Calculated properties

Compound	Symmetry	System	Functional	⁷³Ge quadrupolar coupling constant [MHz]	net spin within the atom's Voronoi cell [electrons]
rutile GeO2	P42/mnm	As on Ge's site next to N on O's site, charge +1, spin 1/2, about Cs symmetry, nucleus: Ge with 5 O at 1.86 to 1.88 Å and 1 N at 1.97 Å, 1.97 Å from the atom with the most spin	DD-PBE0 on HSE06 geometries	-10.6	-0.007